Simulation summary

| crystal | space group | system | theory | remark | result | lab value |
|---|---|---|---|---|---|---|
| Mg4 O5 Zn1 (1 1 0) surface | I4/m, #87 | 9.4 Å film | PBEsol | - | EA 2.39 eV | - |
| rutile tin(IV) oxide (0 0 1) surface | - | 8.0 Å film | vdW-DF-cx | - | EA 6.16 eV | SnO2 (P42/mnm): electron affinity 4.45 eV |
| Mo1 Se1 Te1 | P63mc, #186 | 2D sheet, 3 layers | vdW-DF-C09 | doubtful | ionization potential 3.56 eV | - |
| MnZnS2 | P4/mmm | Cu substituting for Mn, 1 in 8 | LDA | - | substitution energy -0.01 eV | - |
| Br3 Cs2 I3 Mg2 | P-6m2, #187 | neutral point defect V_Cs (site 2 of 2), 30-atom cell | PBE0 | - | calculated largest eigenvalue gap in the neighborhood of the Fermi level 4.419 eV; calculated E_gap (HOMO-LUMO) 0.900 eV; total magnetic moment per cell 1 μB; maximum atom-resolved spin moment 0.079 μB | - |
| Ag1 Al1 Cu1 (1 0 0) surface | I4mm, #107 | 4.7 Å film | PBE | - | E_surf 1.23 J/m² | - |
| LiCuO2 | C2/m | - | SevenNet-0 (machine-learned potential) | - | formation energy per atom -1.12 eV/atom | - |
| Cu2Sb-type MnAlGe | P4/nmm | (001) surface, 17.5 Å film | PBEsol | - | net magnetization 0.67 μB per atom | - |
| Mo1 P1 Ru1 | P31m, #157 | - | PBE | doubtful | DOS near EF (about ±0.4 eV) 0.769 states/eV per atom | - |
| B11 TiCu (0 0 1) surface | - | 11.7 Å film | MACE-MPA-0 (machine-learned potential) | - | E_surf 2.15 J/m² | - |
| Sc2LaAlO6 | R3 | Cd substituting for Al, 1 in 4 | SevenNet-0+D3(BJ) (machine-learned potential) | - | substitution energy 5.31 eV | - |
| Ag2 Sr1 | - | (110) thin film, about 8 Å thick, with Li for the outermost Ag | PBE | - | mean nearest-neighbor separation 2.951 Å; vertical height h between the lowest and highest atoms 7.700 Å; substituent–host nearest-neighbor distance in the film 2.752 Å | - |